DFT results

ScInSi2O7 [C2], Zn substituting for In, 1 in 4 by DFT (r2SCAN) => net magnetic moment of the simulation cell (spin only) 1 Bohr magnetons, highest spin magnetic moment among all atomic sites 0.140 Bohr magnetons
monoclinic SnGeSiN4 [#6], Bi_Ge center (site 2 of 2), substitution level 1/4 by DFT-PBE (remark: doubtful: the moment doesn't fit the electron count, so bands are partly filled on this k-mesh) => net magnetic moment of the simulation cell (spin only) 0.542 Bohr magnetons, highest spin magnetic moment among all atomic sites 0.110 Bohr magnetons
monoclinic NbVO5 [#8], Hf_Nb center, substitution level 1/4 by r2SCAN+rVV10 => net magnetic moment of the simulation cell (spin only) 1 Bohr magnetons, highest spin magnetic moment among all atomic sites 0.723 Bohr magnetons
rhombohedral ordered Sn0.125Si0.875 [#146], V_Sn (q = 0) center, 32 atoms/cell by DFT-PBE (remark: doubtful) => net magnetic moment of the simulation cell (spin only) 0.003 Bohr magnetons
rhombohedral ordered MgSn0.5Ge0.5O3 [#146], Bi_Sn center, substitution level 1/4 by DFT-PBEsol => net magnetic moment of the simulation cell (spin only) 0.932 Bohr magnetons, highest spin magnetic moment among all atomic sites 0.170 Bohr magnetons
VS2, Hf substituting for V in a sheet, 1 in 12 by DFT-PBEsol (remark: doubtful) => net magnetic moment of the simulation cell (spin only) 4.595 Bohr magnetons
HfZrSi2O8 [I-4m2], Sb substituting for Si (site 2 of 2), 1 in 6 by DFT-PBEsol => net magnetic moment of the simulation cell (spin only) 1 Bohr magnetons, highest spin magnetic moment among all atomic sites 0.231 Bohr magnetons
tetragonal ordered SrSe0.5S0.5 [#129], Sb_Se center (site 2 of 2), 12.5% Sb-doped by revPBE+D3(BJ) (remark: doubtful: the moment doesn't fit the electron count, so bands are partly filled on this k-mesh) => net magnetic moment of the simulation cell (spin only) 0.555 Bohr magnetons, highest spin magnetic moment among all atomic sites 0.430 Bohr magnetons